## hexagonal GdInO3, temperature: 400
PBEsol results
four-phonon scattering fraction for heat-carrying phonons at 400 K (BTE, PBEsol): 5.1 %
Λ_50 (PBEsol phonon BTE, 400 K): 97.2 nm